When the (11-20) facet of Co2NiSi6 in P-3m1 (t_film = 7.6 Å) is calculated with PBE, the work function is 5.0 eV.
We ran LDA on the (11-20) facet of BaAu2 in P6/mmm (t_film = 9.6 Å) and found that its work function is 3.5 eV.
We ran PBE on the (11-20) surface of ZrTiN2 in P-6m2 (6.2 Å film) and found that its work function is 3.5 eV.
We ran LDA on a sheet of VS2 in R-3m (2 layers) and found that its work function is 5.8 eV.
In experiments on CaB6 (Pm-3m), the work function is 2.86 eV (thermionic emission). When the (110) facet of CaB6 in Pm-3m (t_film = 14.7 Å) is calculated with LDA, the work function is 5.3 eV.
We ran LDA on the (010) facet of C54 TiGe2 in Fddd (t_film = 10.7 Å) and found that its work function is 4.8 eV.
When a sheet of TaTiS2Se2 in C2/m (2 layers) is calculated with PBE, the work function is 5.2 eV.
We ran PBEsol on the (001) facet of NiIrGe in P4/nmm (t_film = 6.1 Å) and found that its work function is 5.0 eV.
When the (110) surface of CsCl-type MgRh in Pm-3m (6.5 Å film) is calculated with PBE, the work function is 4.4 eV.
We ran PBEsol on the (11-20) facet of TiHfCN in R3m (t_film = 9.4 Å) and found that its work function is 3.4 eV.
When the (111) facet of L12 Pd3Fe (t_film = 4.4 Å) is calculated with r2SCAN, the work function is 5.0 eV.
When a (11-20)-oriented film of HfWC (thickness of about 8 Å, with substitution of the outermost Hf by Nb) is calculated with rev-vdW-DF2, the work function is 4.0 eV.